Computed values

## Sn5S6 in #12
r2SCAN+rVV10 results
elastic shear modulus: 22 GPa
elastic modulus: 56 GPa

## FeTi6N4 in #63
r2SCAN+rVV10 results
formation energy: -1.6 eV per atom

## ordered AlSb0.25As0.75 in #215
DD-r2SCANH with spin-orbit coupling results
minimum direct energy gap less the fundamental gap with the dielectric-dependent hybrid DD-r²SCANH: 0.00 eV

## PbGe2O6 in #162
r2SCAN meta-GGA results
elastic shear modulus: 98 GPa
elastic modulus: 251 GPa

## Dy2FeCo3 in #166
r2SCAN meta-GGA results
elastic shear modulus: 36 GPa
elastic modulus: 98 GPa

## Zr3AuS in #63, temperature: 300, mass of: S, mass: 1.0
Boltzmann equation in r2SCAN, with S's mass set to 1 results
mean fractional linewidth ⟨Γ/ω⟩ at T = 300 K from the phonon BTE (r2SCAN, one element assigned a different mass): 2.03 %
relative coherence contribution to the lattice thermal conductivity at 300 K (BTE, r2SCAN, one element's mass changed): 6.23 %
four-phonon contribution to the total scattering rate of heat-carrying phonons at 300 K with one element's mass modified (BTE, r2SCAN): 6.1 %
κ-weighted median phonon MFP at 300 K with mass substitution on one element (Boltzmann transport, r2SCAN meta-GGA): 17.6 nm

## Dy2HfS5 in Pnma
r2SCAN meta-GGA results
remark: 4f moments left out
net magnetization: 0.0 μ_B/atom

## MgNi3Si2 in P63/mmc
r2SCAN meta-GGA results
net magnetization: 0.0 μ_B/atom